Computed values

Mn substituting for Ge in D019 Fe3Ge (P63/mmc) (1 in 6) was studied in DFT (PBEsol) (remark: doubtful), where its D(E) averaged from about 0.4 eV below to about 0.4 eV above EF equals 0.924 states/eV per atom, its spin polarization near the Fermi level equals -8.10 %, its total spin magnetic moment of the cell equals 31.46 μB and its maximum local spin moment equals 2.843 μB.

In2PSb (I-42d) was studied in PET-OMAD-S (machine-learned potential), where its enthalpy of formation equals -0.12 eV atom⁻¹.

The (10-10) surface of CoAl5 (P-3m1) (7.3 Å thick layer) was studied in HSE06 hybrid DFT (remark: doubtful), where its spin polarization near the Fermi level equals 3.63 %.

Within r2SCAN meta-GGA, the (010) surface of Cu2SiTe3 (Fdd2) (12.5 Å thick layer) is found to have an E_vac − E_CBM of 4.96 eV.

Within HSEsol, the (11-20) surface of RbK5As2 (P3m1) (8.7 Å thick layer) is found to have a calculated lowest direct bandgap of 0.207 eV.

Within r2SCAN meta-GGA, the (010) surface of Hf3BSe3 (P21/m) (5.3 Å film) is found to have an E_vac − EF of 4.28 eV.

Within r2SCAN meta-GGA, a (110) film of Cs2NaScH6 (about 9 Å thick, with F for the outermost H) is found to have an E_vac − E_CBM of 2.01 eV.

Within OFR2, Y6As2Sb3Bi (P-1) is found to have a D(E) averaged from about 0.4 eV below to about 0.4 eV above EF of 0.135 states/eV per atom.